[ωB97M-V/SMD//B3LYP-D4] TS1 for aqueous OH⁻/N(CH₃)₄⁺ cleavage of the Si-N bond in the silicon nitride cluster Si(NHSiH₃)(NH₂)₂-NH₂, 3 further explicit waters, etchant at 1 mol/L, its parts already together, associative path; at this point: Si-O forms: WBI(Si–N_leaving) = 0.81, IAO charge on the central Si atom = 1.71 e, IAO charge on the leaving N = -1.03 e, forming-bond Si–O Wiberg index = 0.14
[ωB97M-V/SMD//B3LYP-D4] third activated complex formed as water breaks the Si–N bond of Si(NHSiH₃)(NH₂)₂-NHSiH₃ (a cluster mimicking silicon nitride) with the help of NH₃ in an aqueous medium, 3 further explicit waters, etchant at 1 mol/L, associative path; at this point: 2 H transfers: WBI(Si–N_leaving) = 0.50, IAO charge on the central Si atom = 1.72 e, IAO charge on the leaving N = -1.03 e
[ωB97M-V/SMD//B3LYP-D4] second intermediate along the pathway by which HF breaks the Si–N bond of SiF₃-NHCH₃ (a cluster representing SiCN) in water, 3 further explicit waters, etchant at 1 mol/L, associative path; at this point: adduct: WBI(Si–N_leaving) = 0.48, IAO charge on the central Si atom = 2.06 e, IAO charge on the leaving N = -0.64 e
[ωB97M-V/SMD//B3LYP-D4] the fourth transition state in the aqueous cleavage of the Si-N bond of Si(NH2)2(OH)-NH2 (a cluster model of silicon nitride) by H3PO4 with H3O⁺, 3 further explicit waters, etchant at 1 mol/L, its parts already together, associative path; at this point: H transfer: WBI(Si–N_leaving) = 0.46, IAO charge on the central Si atom = 1.76 e, IAO charge on the leaving N = -0.76 e
[ωB97M-V/SMD//B3LYP-D4] TS1 of SiF₃-NHSi(CH₃)₃ + H2O (Si–N scission, H₃PO₄-assisted, aqueous, SiCN cluster model), 3 further explicit waters, etchant at 1 mol/L, associative path; at this point: Si-O forms: WBI(Si–N_leaving) = 0.84, IAO charge on the central Si atom = 2.00 e, IAO charge on the leaving N = -1.18 e, forming-bond Si–O Wiberg index = 0.23
[ωB97M-V/SMD//B3LYP-D4] first intermediate in the aqueous cleavage of the Si-N bond of Si(NH2)2(OH)-N(SiH3)2 (a cluster model of silicon nitride) by HF2⁻ with NH4⁺, 3 further explicit waters, etchant at 1 mol/L, its parts already together, associative path; at this point: adduct: WBI(Si–N_leaving) = 0.66, IAO charge on the central Si atom = 1.79 e, IAO charge on the leaving N = -1.34 e, Wiberg bond index of the newly formed Si–F bond = 0.47
[ωB97M-V/SMD//B3LYP-D4] first transition state in the aqueous cleavage of the Si-N bond of Si(SiH3)2(NH2)-NHSiH3 (a cluster model of silicon-rich nitride) by HF, 3 further explicit waters, etchant at 1 mol/L, associative path; at this point: Si-F forms: WBI(Si–N_leaving) = 0.87, IAO charge on the central Si atom = 0.96 e, IAO charge on the leaving N = -1.14 e, forming-bond Si–F Wiberg index = 0.16
[ωB97M-V/SMD//B3LYP-D4] the fourth transition state in the aqueous cleavage of the Si-N bond of SiF3-NHSiH3 (a cluster model of silicon nitride) by H3PO4, 4 further explicit waters, etchant at 1 mol/L, associative path; at this point: H transfer: WBI(Si–N_leaving) = 0.44, IAO charge on the central Si atom = 1.93 e, IAO charge on the leaving N = -0.93 e
[ωB97M-V/SMD//B3LYP-D4] second transition state (TS2) of neutral aqueous hydrolysis of the Si–N bond in the Si3N4 cluster model SiF₃–NHSiH₃, 1 further explicit water, in pure water, associative path; at this point: 2 H transfers: WBI(Si–N_leaving) = 0.72, IAO charge on the central Si atom = 1.97 e, IAO charge on the leaving N = -1.19 e